At the DFT (LDA) level, ordered Si₀.₂₅Ge₀.₇₅S in Cm shows an average DOS within approximately ±0.4 eV of the Fermi level of 0.064 states/eV per atom.

According to DFT (r2SCAN), aluminum on the tungsten site (Al_W) in tungsten diphosphide in Cmc2₁ (1 in every 12 substituted) has an average DOS within approximately ±0.4 eV of the Fermi level of 0.200 states/eV per atom.

At the SOGGA level, tungsten on the zirconium site (W_Zr) (site 3 of 5) in ScZr₁₂Zn₃ in P4/mmm (1 in every 24 substituted) shows an average DOS within approximately ±0.4 eV of the Fermi level of 1.109 states/eV per atom.

At the DFT (r2SCAN) level, a neutral missing arsenic atom (V_As) in In₂AlPAs₂ in P-3m1 (24-atom simulation cell) shows an average DOS within approximately ±0.4 eV of the Fermi level of 0.288 states/eV per atom.

According to r2SCAN+rVV10, scandium on the ruthenium site (Sc_Ru) in L12 NbRu₃ (1 in every 24 substituted) has an average DOS within approximately ±0.4 eV of the Fermi level of 1.041 states/eV per atom.

At the OFR2 level, tin on the hafnium site (Sn_Hf) in Ca₃Hf₂TaN₆ in C2/m (1 in every 6 substituted) shows an average DOS within approximately ±0.4 eV of the Fermi level of 0.171 states/eV per atom.

According to BEEF-vdW, a neutral missing yttrium atom (V_Y) (site 3 of 3) in Y₅C in R-3m (24-atom simulation cell) has an average DOS within approximately ±0.4 eV of the Fermi level of 1.329 states/eV per atom.

According to hybrid DFT (HSE06), molybdenum on the niobium site (Mo_Nb) (site 3 of 7) in TiNb₇Al₄C₄ in P3m1 (with 3.57% molybdenum) (remark: doubtful: differences from other cells or methods may come from unequal k-meshes, smearings or other settings) has an average DOS within approximately ±0.4 eV of the Fermi level of 0.291 states/eV per atom.

At the hybrid DFT (HSE06) level, a neutral missing hydrogen atom (V_H) (12-fold site) in gadolinium trihydride in P-3c1 (24-atom simulation cell) shows an average DOS within approximately ±0.4 eV of the Fermi level of 0.028 states/eV per atom, a net magnetic moment of the simulation cell (spin only) of 43 μB and a maximum local spin moment of 6.957 μB.

According to mBEEF, tungsten on the zirconium site (W_Zr) in ordered Hf₀.₅Zr₀.₅N in P-6m2 (1 in every 9 substituted) has an average DOS within approximately ±0.4 eV of the Fermi level of 0.265 states/eV per atom.

According to HSE12s, a neutral missing titanium atom (V_Ti) in TiMo₇ in P4/mmm (32-atom simulation cell) has an average DOS within approximately ±0.4 eV of the Fermi level of 0.545 states/eV per atom.

At the DFT (LDA) level, ordered InP₀.₅Sb₀.₅ in Amm2 shows an average DOS within approximately ±0.4 eV of the Fermi level of 0.397 states/eV per atom.

At the DFT (PBEsol) level, a neutral Ti-on-Al antisite in TiGaAl in I41/amd (24-atom cell) shows an average DOS within approximately ±0.4 eV of the Fermi level of 0.562 states/eV per atom.

At the DFT (PBEsol) level, a neutral interstitial carbon atom (Cᵢ) in ZrCu₄Al₈ in Immm (26-atom simulation cell) shows an average DOS within approximately ±0.4 eV of the Fermi level of 0.314 states/eV per atom.

At the vdW-DF-C09 level, a neutral La vacancy (site 1 of 7) in La13Zn2 in P-1 (30-atom cell) shows an average DOS within approximately ±0.4 eV of the Fermi level of 1.456 states/eV per atom.

According to optB88-vdW, a neutral As vacancy in Pd2AsSe in P21/c (32-atom cell) has an average DOS within approximately ±0.4 eV of the Fermi level of 0.478 states/eV per atom.

According to r2SCAN+SOC, Ca₄Al₃Si in Pmm2 has an average DOS within approximately ±0.4 eV of the Fermi level of 0.513 states/eV per atom.

At the r2SCAN-L level, Ga substituting for Al (4-fold site) in In4Al2N5As in Cm (1 in 6) shows an average DOS within approximately ±0.4 eV of the Fermi level of 0.067 states/eV per atom.

At the DFT (PBEsol) level, a neutral Hf vacancy in HfZr4Ag in P4/mmm (24-atom cell) shows an average DOS within approximately ±0.4 eV of the Fermi level of 1.101 states/eV per atom.

According to hybrid DFT (HSE06), a neutral missing vanadium atom (Va_V) (13-fold site) in V₃Pd₂ in I4/mmm (25-atom simulation cell) has an average DOS within approximately ±0.4 eV of the Fermi level of 0.617 states/eV per atom.

At the DFT (PBEsol) level, a neutral missing iridium atom (V_Ir) (next to 1 Fe, 7 Ir and 4 Ru) in RuFeIr₄ in Pmmm (36-atom simulation cell) shows an average DOS within approximately ±0.4 eV of the Fermi level of 1.046 states/eV per atom, a spin polarisation near the Fermi level of -0.20 % and a maximum local spin moment of 2.321 μB.

At the DFT (LDA) level, antimony on the germanium site (Sb_Ge) in Ti₄Co₇Ge₆ in Im-3m (with 16.7% antimony) shows an average DOS within approximately ±0.4 eV of the Fermi level of 0.903 states/eV per atom.

At the DFT (r2SCAN) level, Ru₂CuAl in P4/mmm shows an average DOS within approximately ±0.4 eV of the Fermi level of 0.830 states/eV per atom.

At the DFT (r2SCAN) level, Ti₃Nb₂Al₂C₃ in R-3m shows an average DOS within approximately ±0.4 eV of the Fermi level of 0.336 states/eV per atom.